Computed values

SCAN+rVV10 run on ordered CdSe0.5Te0.5 in I-42d finished: formation energy = -0.55 eV/atom
SevenNet-l3i5 (machine-learned potential) run on As7 Ca4 Sn1 in Cm finished: highest zone-centre vibration of the computed cell = 199.9 cm⁻¹, energy of mixing from CaSn2 and CaAs2 in the Cmcm structure = -7.265 meV/atom